First-principles data

Task: estimate the HSE06 result for ScInAl2N4 (P2/m).
Answer: computed bandgap energy 3.1 eV

Task: estimate the HSE06 result for Sc₄Al₃N₇ (R3m, #160).
Answer: electron effective mass m* 0.40 m_0

Task: estimate the r2SCAN result for Ca₂CuSi (Amm2, #38) (with the lattice vectors of Ca₂IrSi).
Answer: dimensionless electron–phonon coupling λel-ph 0.413 and electronic MFP λe (T = 300 K) 4.976 nm

Task: estimate the PBEsol+SOC result for Y₂RuFeZn (Imm2, #44).
Answer: near-Fermi-level density of states (DOS, window half-width ≈ 0.2 eV) 0.809 states/eV per atom, maximum site-projected spin moment 1.941 μB and maximum absolute local orbital moment 0.063 μB

Task: estimate the PET-MAD-S 1.6 (machine-learned potential) result for NbMo₂C (Cmcm, #63).
Answer: formation energy 0.0 eV per atom

Task: estimate the HISS result for TiO2-II (Pbcn) (+1.8% shear strain between [001] and [100]).
Answer: computed minimum direct energy gap 5.015 eV
Experiment gives unstrained TiO2 (anatase, I41/amd) a smallest direct gap of 3.5 eV.

Q: What does r2SCAN give for InAl4SbAs4 (R3m) (+1% biaxial strain in the (11-20) plane, other dimensions held)?
A: The computed minimum direct energy gap is 0.895 eV.

Task: estimate the DSH result for Rb₅LiO₆ (Imm2, #44).
Answer: computed bandgap energy 5.9 eV